compound, symmetry, system, theory, ΔEf [eV atom⁻¹]
tetragonal Sr3Rb6P4S16, I-4, treated as non-magnetic, r2SCAN+rVV10, -1.27